- SnTa4O11 in P6322, (11-21) surface: r²SCAN surface energy γ 1.12 J/m^2
- AgCl4Nd(2-1-11) surface in P3: r²SCAN+rVV10 (remark: perhaps lowered by a distortion) surface energy γ 0.48 J/m^2
- Cd6Hg3Li2Se8SnTe4(1 1 0) surface in P-4: r²SCAN+rVV10 (remark: perhaps lowered by a distortion) surface energy γ 0.43 J/m^2
- Al2LiO6Ta(11-26) surface in R3: r²SCAN surface energy γ 1.60 J/m^2
- ThTi2O6 in C2/m, (010) surface: r²SCAN surface energy γ 1.02 J/m^2
- B2MnSc(1 0 1) surface in Pnma: r²SCAN surface energy γ 2.11 J/m^2
- LaNaO4(0 1 0) surface in Pc: r²SCAN surface energy γ 1.19 J/m^2
- In3Pt2(01-11) surface in P3m1: r²SCAN surface energy γ 0.94 J/m^2
- Ga2TiZn(0 0 1) surface in P42/mmc: r²SCAN surface energy γ 1.46 J/m^2
- BiLi2NbO6(0001) surface in R3: r²SCAN (remark: may be polar) surface energy γ 1.15 J/m^2
- Mo4NiPt3(0 0 1) surface in Pmmn: r²SCAN surface energy γ 2.35 J/m^2
- AgCu2O4(1 0 0) surface in P21/c: r²SCAN surface energy γ 0.65 J/m^2
- Ir3O14Pb4Pt(2 0 1) surface in Pmna: r²SCAN surface energy γ 1.18 J/m^2
- Cu2HfS4Zn(0 0 1) surface in I-42m: r²SCAN surface energy γ 0.35 J/m^2
- Ba4Sb2Te(1 1 0) surface in Cc: r²SCAN+rVV10 surface energy γ 0.70 J/m^2
- Mg2Mo3N10Si2Ta2(0001) surface in P3m1: r²SCAN surface energy γ 0.07 J/m^2